DFT results

When the reaction [C4H10O3P]* + Mo(cht)(CO)3 → [C4H10O3P]Mo(cht)(CO)2* + CO (Mo(cht)(CO)3 = tricarbonyl(cycloheptatriene)molybdenum) at a full inhibitor layer of butylphosphonic acid (bound by BuPO3H2 + OH* → PC4H10O3* + H2O; 3.4 per nm²), less one molecule per cell, on amorphous SiO2 with 4.1×10¹⁴ OH/cm² (1.45 nm² supercell, gas pressure 10 Pa) is calculated with transition-state theory on rev-vdW-DF2//r2SCAN+rVV10 (remark: not checked against measurements; an unconfirmed saddle; one patch of a glass that a learned potential made; the slab has a lower form; with estimated vibrations), the Arrhenius activation energy of the reaction from the adsorbed state (250 °C) is 1.24 eV, the log10 of the rate constant of the reaction from the adsorbed state in s⁻¹ (250 °C) is 1.3, the log10 of the reverse rate constant in s⁻¹ (250 °C) is 9.4 and the log10 of the reaction probability per collision (250 °C) is -12.2.